Relaxed structures from a DFT study of ZnO (P63mc); wurtzite structure, under a constant hydrostatic tension of 2 GPa, in tension along [2-1-10]

They can include metastable forms, forms that only their symmetry keeps from distorting, and reference structures, such as a clean host or a free molecule. Many lattices were held, and may come from another functional.

The crystal (ZnO), relaxed in r2SCAN with its tensile strain held at 1% and its other strains free, under a hydrostatic tension of 2 GPa:
{"group": "Cmc2_1", "cell": {"a": 3.287, "b": 5.611, "c": 5.228}, "sites": [["O", "4a", 0, 0.1684, 0.879], ["Zn", "4a", 0, 0.1674, 0.498]]}

The crystal (ZnO), relaxed in r2SCAN with its tensile strain held at 2.5% and its other strains free, under a hydrostatic tension of 2 GPa:
{"group": "Cmc2_1", "cell": {"a": 3.336, "b": 5.571, "c": 5.207}, "sites": [["O", "4a", 0, 0.1707, 0.62], ["Zn", "4a", 0, 0.1688, 0.0031]]}

The crystal (ZnO), relaxed in r2SCAN with its tensile strain held at 5% and its other strains free, under a hydrostatic tension of 2 GPa:
{"group": "Cmc2_1", "cell": {"a": 3.417, "b": 5.504, "c": 5.169}, "sites": [["O", "4a", 0, 0.1751, 0.8818], ["Zn", "4a", 0, 0.1707, 0.4952]]}

The crystal (ZnO), relaxed in r2SCAN with its tensile strain held at 7.5% and its other strains free, under a hydrostatic tension of 2 GPa:
{"group": "Cmc2_1", "cell": {"a": 3.499, "b": 5.438, "c": 5.124}, "sites": [["O", "4a", 0, 0.1796, 0.6162], ["Zn", "4a", 0, 0.1725, 0.0068]]}

The crystal (ZnO), relaxed in r2SCAN with its tensile strain held at 10% and its other strains free, under a hydrostatic tension of 2 GPa:
{"group": "Cmc2_1", "cell": {"a": 3.58, "b": 5.364, "c": 5.077}, "sites": [["O", "4a", 0, 0.1847, 0.6142], ["Zn", "4a", 0, 0.1741, 0.0088]]}

The crystal (ZnO), relaxed in r2SCAN with its tensile strain held at 12.5% and its other strains free, under a hydrostatic tension of 2 GPa:
{"group": "Cmc2_1", "cell": {"a": 3.661, "b": 5.285, "c": 5.032}, "sites": [["O", "4a", 0, 0.1898, 0.8874], ["Zn", "4a", 0, 0.176, 0.4896]]}

The crystal (ZnO), relaxed in r2SCAN with its tensile strain held at 15% and its other strains free, under a hydrostatic tension of 2 GPa:
{"group": "Cmc2_1", "cell": {"a": 3.743, "b": 5.209, "c": 4.972}, "sites": [["O", "4a", 0, 0.1949, 0.6105], ["Zn", "4a", 0, 0.1781, 0.0125]]}

The crystal (ZnO), relaxed in r2SCAN with its tensile strain held at 20% and its other strains free, under a hydrostatic tension of 2 GPa:
{"group": "Cmc2_1", "cell": {"a": 3.906, "b": 5.05, "c": 4.756}, "sites": [["O", "4a", 0, 0.2057, 0.6001], ["Zn", "4a", 0, 0.1864, 0.0229]]}

The crystal (ZnO), relaxed in r2SCAN with its tensile strain held at 17.5% and its other strains free, under a hydrostatic tension of 2 GPa:
{"group": "Cmc2_1", "cell": {"a": 3.824, "b": 5.118, "c": 4.903}, "sites": [["O", "4a", 0, 0.2007, 0.6075], ["Zn", "4a", 0, 0.181, 0.0155]]}

The crystal (ZnO), relaxed in r2SCAN with its tensile strain held at 18.25% and its other strains free, under a hydrostatic tension of 2 GPa:
{"group": "Cmc2_1", "cell": {"a": 3.849, "b": 5.086, "c": 4.886}, "sites": [["O", "4a", 0, 0.2027, 0.8931], ["Zn", "4a", 0, 0.1821, 0.4839]]}

The crystal (ZnO), relaxed in PBEsol with its tensile strain held at 1% and its other strains free, under a hydrostatic tension of 2 GPa:
{"group": "Cmc2_1", "cell": {"a": 3.279, "b": 5.597, "c": 5.228}, "sites": [["O", "4a", 0, 0.1684, 0.6214], ["Zn", "4a", 0, 0.1673, 0.0016]]}

The crystal (ZnO), relaxed in PBEsol with its tensile strain held at 2.5% and its other strains free, under a hydrostatic tension of 2 GPa:
{"group": "Cmc2_1", "cell": {"a": 3.328, "b": 5.559, "c": 5.206}, "sites": [["O", "4a", 0, 0.1709, 0.6203], ["Zn", "4a", 0, 0.1685, 0.0027]]}

The crystal (ZnO), relaxed in PBEsol with its tensile strain held at 5% and its other strains free, under a hydrostatic tension of 2 GPa:
{"group": "Cmc2_1", "cell": {"a": 3.409, "b": 5.493, "c": 5.168}, "sites": [["O", "4a", 0, 0.1753, 0.6186], ["Zn", "4a", 0, 0.1703, 0.0044]]}

The crystal (ZnO), relaxed in PBEsol with its tensile strain held at 7.5% and its other strains free, under a hydrostatic tension of 2 GPa:
{"group": "Cmc2_1", "cell": {"a": 3.49, "b": 5.425, "c": 5.127}, "sites": [["O", "4a", 0, 0.18, 0.6168], ["Zn", "4a", 0, 0.1719, 0.0062]]}

The crystal (ZnO), relaxed in PBEsol with its tensile strain held at 10% and its other strains free, under a hydrostatic tension of 2 GPa:
{"group": "Cmc2_1", "cell": {"a": 3.571, "b": 5.354, "c": 5.085}, "sites": [["O", "4a", 0, 0.1852, 0.8848], ["Zn", "4a", 0, 0.1731, 0.4922]]}

The crystal (ZnO), relaxed in PBEsol with its tensile strain held at 12.5% and its other strains free, under a hydrostatic tension of 2 GPa:
{"group": "Cmc2_1", "cell": {"a": 3.652, "b": 5.279, "c": 5.038}, "sites": [["O", "4a", 0, 0.1906, 0.8865], ["Zn", "4a", 0, 0.1742, 0.4905]]}

The crystal (ZnO), relaxed in PBEsol with its tensile strain held at 15% and its other strains free, under a hydrostatic tension of 2 GPa:
{"group": "Cmc2_1", "cell": {"a": 3.734, "b": 5.201, "c": 4.986}, "sites": [["O", "4a", 0, 0.1957, 0.8883], ["Zn", "4a", 0, 0.176, 0.4887]]}

The crystal (ZnO), relaxed in PBEsol with its tensile strain held at 17.5% and its other strains free, under a hydrostatic tension of 2 GPa:
{"group": "Cmc2_1", "cell": {"a": 3.815, "b": 5.118, "c": 4.931}, "sites": [["O", "4a", 0, 0.201, 0.8903], ["Zn", "4a", 0, 0.1782, 0.4867]]}

The crystal (ZnO), relaxed in PBEsol with its tensile strain held at 21.25% and its other strains free, under a hydrostatic tension of 2 GPa:
{"group": "Cmc2_1", "cell": {"a": 3.937, "b": 4.742, "c": 4.915}, "sites": [["O", "4a", 0, 0.2198, 0.6094], ["Zn", "4a", 0, 0.1936, 0.0136]]}

The crystal (ZnO), relaxed in PBEsol with its tensile strain held at 20.62% and its other strains free, under a hydrostatic tension of 2 GPa:
{"group": "Cmc2_1", "cell": {"a": 3.916, "b": 4.957, "c": 4.846}, "sites": [["O", "4a", 0, 0.21, 0.6059], ["Zn", "4a", 0, 0.185, 0.0171]]}

The crystal (ZnO), relaxed in PBEsol with its tensile strain held at 20% and its other strains free, under a hydrostatic tension of 2 GPa:
{"group": "Cmc2_1", "cell": {"a": 3.896, "b": 4.988, "c": 4.868}, "sites": [["O", "4a", 0, 0.2083, 0.8929], ["Zn", "4a", 0, 0.1833, 0.4841]]}

The crystal (ZnO), relaxed in RPBE with its tensile strain held at 1% and its other strains free, under a hydrostatic tension of 2 GPa:
{"group": "Cmc2_1", "cell": {"a": 3.373, "b": 5.761, "c": 5.376}, "sites": [["O", "4a", 0, 0.1682, 0.6213], ["Zn", "4a", 0, 0.1672, 0.0017]]}

The crystal (ZnO), relaxed in RPBE with its tensile strain held at 2.5% and its other strains free, under a hydrostatic tension of 2 GPa:
{"group": "Cmc2_1", "cell": {"a": 3.423, "b": 5.726, "c": 5.357}, "sites": [["O", "4a", 0, 0.1705, 0.6205], ["Zn", "4a", 0, 0.168, 0.0025]]}

The crystal (ZnO), relaxed in RPBE with its tensile strain held at 5% and its other strains free, under a hydrostatic tension of 2 GPa:
{"group": "Cmc2_1", "cell": {"a": 3.507, "b": 5.666, "c": 5.321}, "sites": [["O", "4a", 0, 0.1745, 0.6191], ["Zn", "4a", 0, 0.1691, 0.0039]]}

The crystal (ZnO), relaxed in RPBE with its tensile strain held at 7.5% and its other strains free, under a hydrostatic tension of 2 GPa:
{"group": "Cmc2_1", "cell": {"a": 3.59, "b": 5.605, "c": 5.284}, "sites": [["O", "4a", 0, 0.1785, 0.6178], ["Zn", "4a", 0, 0.17, 0.0052]]}

The crystal (ZnO), relaxed in RPBE with its tensile strain held at 10% and its other strains free, under a hydrostatic tension of 2 GPa:
{"group": "Cmc2_1", "cell": {"a": 3.674, "b": 5.543, "c": 5.246}, "sites": [["O", "4a", 0, 0.1826, 0.8833], ["Zn", "4a", 0, 0.1706, 0.4937]]}

The crystal (ZnO), relaxed in RPBE with its tensile strain held at 12.5% and its other strains free, under a hydrostatic tension of 2 GPa:
{"group": "Cmc2_1", "cell": {"a": 3.757, "b": 5.481, "c": 5.207}, "sites": [["O", "4a", 0, 0.1868, 0.6157], ["Zn", "4a", 0, 0.1709, 0.0073]]}

The crystal (ZnO), relaxed in RPBE with its tensile strain held at 15% and its other strains free, under a hydrostatic tension of 2 GPa:
{"group": "Cmc2_1", "cell": {"a": 3.84, "b": 5.421, "c": 5.172}, "sites": [["O", "4a", 0, 0.1911, 0.615], ["Zn", "4a", 0, 0.1708, 0.008]]}

The crystal (ZnO), relaxed in RPBE with its tensile strain held at 17.5% and its other strains free, under a hydrostatic tension of 2 GPa:
{"group": "Cmc2_1", "cell": {"a": 3.924, "b": 5.356, "c": 5.138}, "sites": [["O", "4a", 0, 0.1948, 0.6146], ["Zn", "4a", 0, 0.171, 0.0084]]}

The crystal (ZnO), relaxed in RPBE with its tensile strain held at 20% and its other strains free, under a hydrostatic tension of 2 GPa:
{"group": "Cmc2_1", "cell": {"a": 4.007, "b": 5.288, "c": 5.107}, "sites": [["O", "4a", 0, 0.1984, 0.6142], ["Zn", "4a", 0, 0.1716, 0.0088]]}

The crystal (ZnO), relaxed in RPBE with its tensile strain held at 25% and its other strains free, under a hydrostatic tension of 2 GPa:
{"group": "Cmc2_1", "cell": {"a": 4.174, "b": 5.061, "c": 5.056}, "sites": [["O", "4a", 0, 0.2098, 0.6136], ["Zn", "4a", 0, 0.1763, 0.0094]]}

The crystal (ZnO), relaxed in RPBE with its tensile strain held at 22.5% and its other strains free, under a hydrostatic tension of 2 GPa:
{"group": "Cmc2_1", "cell": {"a": 4.091, "b": 5.193, "c": 5.078}, "sites": [["O", "4a", 0, 0.2038, 0.8861], ["Zn", "4a", 0, 0.1729, 0.4909]]}

The crystal (ZnO), relaxed in RPBE with its tensile strain held at 26.25% and its other strains free, under a hydrostatic tension of 2 GPa:
{"group": "Cmc2_1", "cell": {"a": 4.216, "b": 4.968, "c": 5.048}, "sites": [["O", "4a", 0, 0.214, 0.6134], ["Zn", "4a", 0, 0.1793, 0.0096]]}

The crystal (ZnO), relaxed in RPBE with its tensile strain held at 23.81% and its other strains free, under a hydrostatic tension of 2 GPa:
{"group": "Cmc2_1", "cell": {"a": 4.135, "b": 5.132, "c": 5.065}, "sites": [["O", "4a", 0, 0.2067, 0.8863], ["Zn", "4a", 0, 0.1742, 0.4907]]}
